{"formula": "CoPdSi₂", "sg": "P2₁", "xc": "MACE-MPA-0 (machine-learned potential)", "bulk modulus B [GPa]": 197}
{"formula": "Cd4TeSe3", "sg": "P-43m", "xc": "DFT (PBEsol)", "bulk modulus B [GPa]": 49}
{"formula": "magnesium diiodide (MgI₂)", "sg": "R3̄m", "xc": "PBE+D3(BJ)", "bulk modulus B [GPa]": 18}
{"formula": "In₂GaP₃", "sg": "P3m1", "xc": "GFN1-xTB (tight binding)", "bulk modulus B [GPa]": 70}
{"formula": "TiPt₂Pd", "sg": "P4mm", "xc": "EAM (force field)", "bulk modulus B [GPa]": 188}
{"formula": "ScAl₂B₅P₈", "sg": "Cm", "xc": "PET-OMAD-S (machine-learned potential)", "bulk modulus B [GPa]": 100}
{"formula": "Pd", "sg": "Fm-3m", "experiment": "bulk modulus = 180 GPa (fcc)", "xc": "DFT (PBEsol)", "bulk modulus B [GPa]": 208}
{"formula": "CdMg₃S₂Se₂", "sg": "P3m1", "xc": "PET-OMAD-S (machine-learned potential)", "bulk modulus B [GPa]": 51}
{"formula": "CdMgSSe", "sg": "P3m1", "xc": "DFT (PBEsol)", "bulk modulus B [GPa]": 54}
{"formula": "PbSi₂C₃", "sg": "P6₃mc", "xc": "PET-OMat-S (machine-learned potential)", "bulk modulus B [GPa]": 151}
{"formula": "Ru8CuAl7", "sg": "I4/mmm", "xc": "PET-OMat-S (machine-learned potential)", "bulk modulus B [GPa]": 197}
{"formula": "magnesium monoxide (MgO)", "sg": "P4₂/mnm", "experiment": "MgO (Fm-3m): bulk modulus = 162.8 GPa (298 K, isothermal)", "xc": "DFT-LDA", "bulk modulus B [GPa]": 122}
{"formula": "MgZnSe2", "sg": "P3m1", "xc": "PET-OMat-S+D3(BJ) (machine-learned potential)", "bulk modulus B [GPa]": 55}
{"formula": "SiGe", "sg": "R3̄m", "xc": "DFT-LDA", "bulk modulus B [GPa]": 81}
{"formula": "Th₂BiPTe₂", "sg": "P4̄m2", "xc": "SevenNet-0 (machine-learned potential)", "bulk modulus B [GPa]": 71}
{"formula": "BaNCOCl", "sg": "P2₁/m", "xc": "SevenNet-l3i5 (machine-learned potential)", "bulk modulus B [GPa]": 30}